* UO2Br in Cmcm, orthorhombic, (010) surface, outermost layer Br, subsurface UO, from the bulk band edges: r2SCAN+rVV10 electron affinity 5.76 eV
* Ta2NbO7F in Cmmm, orthorhombic, (100) surface, outermost layer 2 O, subsurface Ta2NbO3F, from the bulk band edges: r2SCAN meta-GGA electron affinity 5.32 eV
* Hg2SnSiP4 in I-4, (001) surface, ending in half a plane of P over HgSi, from the bulk band edges: HSE06 hybrid DFT electron affinity 4.53 eV
* Ca3MgTe4 in P4/mmm, (111) surface, ending in half a plane of MgTe over CaTe, from the bulk band edges: HSE06 hybrid DFT electron affinity 2.90 eV
* BaSr3Bi2O in I4mm, tetragonal, (107) surface, outermost layer Bi, subsurface Ba, Sr, O (out of SrO) and Sr, from the bulk band edges: r2SCAN+rVV10 electron affinity 2.26 eV
* Mg2CdTe3 in Cc, monoclinic, (33-1) surface, outermost layer Mg2CdTe3, subsurface Mg2CdTe3, from the bulk band edges: r2SCAN+rVV10 electron affinity 3.55 eV
* Ba3ZnTiWO9 in P63mc, hexagonal, (10-10) surface, outermost layer half a plane of Ba2Zn2, subsurface O, from the bulk band edges: HSE06 hybrid DFT electron affinity 1.11 eV
* Mg2ZnMoN4 in I-42m, tetragonal, (101) surface, outermost layer half a plane of Zn, subsurface N, from the bulk band edges: r2SCAN meta-GGA electron affinity 3.08 eV
* CaFe2(P2O7)2 in P-1, (01-1) surface, ending in O over O and O, from the bulk band edges: HSE06 hybrid DFT electron affinity 4.84 eV
* Cu2Al2TeSe3 in C2, monoclinic, (110) surface, outermost layer Te, subsurface Al, from the bulk band edges: r2SCAN meta-GGA electron affinity 3.84 eV
* BaAgSb in P63/mmc, (0001) surface, ending in half a plane of Ba over AgSb, from the bulk band edges: r2SCAN+rVV10 (remark: The ionisation energy lies outside the usual range, so it may be wrong) electron affinity 0.95 eV
* InAlN2 in Pna21, orthorhombic, (010) surface, outermost layer N, subsurface InAl, from the bulk band edges: HSE06 hybrid DFT electron affinity 3.59 eV
* Sn2TeSe3 in Pm, monoclinic, (20-1) surface, outermost layer Se, subsurface Sn and Se, from the bulk band edges: HSE06 hybrid DFT electron affinity 5.49 eV
* Cs3NiF7 in P4/mbm, tetragonal, (210) surface, outermost layer 2 F, subsurface Cs, F, Cs, Ni (out of CsNiF), F and F, from the bulk band edges: HSE06 hybrid DFT electron affinity 4.31 eV
* ZnMnO3 in R-3, rhombohedral, (10-17) surface, outermost layer O, subsurface ZnO and Mn, from the bulk band edges: HSE06 hybrid DFT electron affinity 4.72 eV
* Zn4P6N12Se in I-43m, cubic, (100) surface, outermost layer 4 N, subsurface 2 Zn, from the bulk band edges: HSE06 hybrid DFT electron affinity 1.77 eV
* 57R-SiC in R3m, rhombohedral, (10-14) surface, outermost layer Si (out of Si4C4), subsurface C (out of SiC), Si (out of SiC), half a plane of Si4C4, 2 C (out of SiC2), 2 Si, C, Si, half a plane of C, SiC (out of Si2C) and Si, from the bulk band edges: HSE06 hybrid DFT electron affinity 3.39 eV [measured: SiC (6H, P63mc): electron affinity 3.45 eV]
* rhombohedral MoS2, (0001) surface, outermost layer S, subsurface Mo, from the bulk band edges: HSE06 hybrid DFT electron affinity 4.17 eV [measured: MoS2 (P63/mmc): electron affinity 4 eV]
* Sr2BiGaO6 in I4/m, tetragonal, (001) surface, outermost layer BiGaO4, subsurface Sr2O2, from the bulk band edges: HSE06 hybrid DFT electron affinity 5.14 eV
* BaCa2P2 in P-3m1, trigonal, (10-11) surface, outermost layer Ca, subsurface P, from the bulk band edges: HSE06 hybrid DFT electron affinity 1.49 eV
* MgCd2ZnTe4 in I-4, tetragonal, (102) surface, outermost layer Te, subsurface MgCd2ZnTe3, from the bulk band edges: HSE06 hybrid DFT electron affinity 3.75 eV
* CaAsO3 in P-1, triclinic, (10-1) surface, outermost layer As, subsurface O, from the bulk band edges: HSE06 hybrid DFT electron affinity 1.14 eV
* Nd3CuSnS7 in P63, (0001) surface, ending in half a plane of S over S, from the bulk band edges: HSE06 hybrid DFT (remark: 4f levels left out) electron affinity 3.31 eV
* Y4Al2O9 in P21/c, monoclinic, (011) surface, outermost layer O, subsurface O and Al, from the bulk band edges: HSE06 hybrid DFT electron affinity 1.11 eV